{"compound": "Ta3O7F", "space_group": "Cmmm", "method": "r2SCAN+D4", "magnetic moment per atom [μ_B/atom]": 0.00}
{"compound": "Ba8Bi4OF2", "space_group": "No. 139", "method": "r2SCAN+rVV10", "magnetic moment per atom [μ_B/atom]": 0.00}
{"compound": "AuGa", "space_group": "No. 62", "method": "DFT (r2SCAN)", "magnetic moment per atom [μ_B/atom]": 0.00}
{"compound": "K2AgVSe4", "space_group": "No. 70", "method": "DFT (r2SCAN)", "magnetic moment per atom [μ_B/atom]": 0.00}
{"compound": "LaZrSbO6", "space_group": "P312", "method": "DFT (r2SCAN)", "magnetic moment per atom [μ_B/atom]": 0.00}
{"compound": "Cu2GeTe2S", "space_group": "Imm2", "method": "r2SCAN+rVV10", "magnetic moment per atom [μ_B/atom]": 0.00}
{"compound": "Ba2YReO6", "space_group": "No. 225", "method": "DFT (r2SCAN)", "remark": "the magnetic order is undecided", "magnetic moment per atom [μ_B/atom]": 0.20}
{"compound": "Y3InO6", "space_group": "Ia-3", "method": "r2SCAN+rVV10", "magnetic moment per atom [μ_B/atom]": 0.00}
{"compound": "YPtBr", "space_group": "No. 164", "method": "DFT (r2SCAN)", "magnetic moment per atom [μ_B/atom]": 0.00}
{"compound": "Sr2AuIn3", "space_group": "No. 8", "method": "r2SCAN+rVV10", "magnetic moment per atom [μ_B/atom]": 0.00}
{"compound": "rock salt PbTe", "space_group": "No. 225", "method": "optB86b-vdW", "magnetic moment per atom [μ_B/atom]": 0.00}
{"compound": "AuCu3-type YSn3", "method": "DFT (r2SCAN)", "magnetic moment per atom [μ_B/atom]": 0.00}